Task: estimate the r2SCAN+SOC result for the (100) TiNb5 surface (#65) (9.2 Å thin film).
Answer: WF 4.59 eV

Q: What does HSEsol give for the (101) surface of W4Rh5Zn (P4/mmm) (8.2 Å film)?
A: The WF is 4.31 eV.

Task: estimate the hybrid DFT (HSE06) result for the (100) surface of YRh2B2C (I4/mmm) (9.4 Å film).
Answer: WF 4.21 eV

Task: estimate the HSE03 result for the (101) surface of Pd4Bi3 (I4/mmm) (10.4 Å film).
Answer: WF 4.28 eV

Task: estimate the DFT-PBEsol result for the (100) HfVGa surface (#129) (7.4 Å thin film).
Answer: WF 3.97 eV

Q: What does hybrid DFT (HSE06) give for a (110) film of PdSn (about 10 Å thick)?
A: The WF is 4.46 eV.

Q: What does SCAN+rVV10 give for the (001) surface of CrSi (P4/nmm) (10.3 Å film)?
A: The WF is 3.97 eV.
Experiment gives CrSi (P213) a work function of 3.47 eV (298 K).

Task: estimate the DFT-PBEsol result for the (110) Ba2SrGa surface (#123) (11.6 Å thin film).
Answer: WF 2.58 eV

Q: What does vdW-DF-C09 give for the (110) Zr4Mn surface (#87) (11.0 Å thin film)?
A: The WF is 2.99 eV.

Task: estimate the hybrid DFT (HSE06) result for the (110) surface of PtAgCu2 (P4/mmm) (5.9 Å film).
Answer: WF 4.72 eV

Task: estimate the DFT (LDA) result for the (110) RuPdGa2 surface (#225) (4.3 Å thin film).
Answer: WF 4.92 eV

Q: What does DFT (LDA) give for the (10-10) ZrNi3Ge2 surface (#194) (10.3 Å thin film)?
A: The WF is 4.76 eV.

Q: What does TM give for the (001) Ag3In surface (#59) (15.3 Å thin film)?
A: The WF is 4.28 eV.

Q: What does rVV10+SOC give for the (0001) Pt2Au surface (#164) (7.0 Å thin film)?
A: The WF is 6.07 eV.

Q: What does DFT (r2SCAN) give for the (010) Fe3Si4 surface (#12) (3.6 Å thin film)?
A: The WF is 4.44 eV.

Q: What does HSE12 give for the (11-20) MgAu2AgAl2 surface (#164) (9.0 Å thin film)?
A: The WF is 4.63 eV.